First-principles data

compound; symmetry; theory; largest sphere-integrated spin magnetic moment [Bohr magnetons]
FePd12Al3; P4/mmm; r2SCAN; 3.56